Formula	Symmetry	Theory	Total magnetic moment per atom [μB per atom]
lithium calcium silicate	#121	HSEsol	0.00
chalcopyrite lithium aluminum telluride	-	r²SCAN+rVV10	0.00
BOI	Pmn21	DFT-PBE	0.00
Ta3FeO2	#63	DFT-PBE	0.00